DFT results

When an O atom (in Cl3MoO; bonded to Mo) of the adsorbed product of the step O-H* + MoOCl4 → O-MoOCl3* + HCl on (101) face of alpha-cristobalite SiO₂ carrying 4.9 hydroxyls per square nanometre as single silanols (surface coverage 0.61 nm⁻²) is calculated with r2SCAN ΔSCF on r2SCAN+rVV10 geometries (remark: its lab check passed, but had no case like this; the product may have lower forms), the initial-state component of the O 1s binding energy shift with respect to the substrate line is 2.23 eV.
When an O atom (bonded to C, and to Al of the surface) of intact adsorbed benzaldehyde on a-Al₂O₃ with OH coverage of 7.2 nm⁻² (surface coverage 0.90 nm⁻²) is calculated with r2SCAN ΔSCF on r2SCAN+rVV10 geometries (remark: its lab check passed, but had no case like this; one small patch, and a learned potential made the glass; the surface is metastable, as it has a lower form), the initial-state component of the O 1s binding energy shift with respect to the substrate line is 2.05 eV.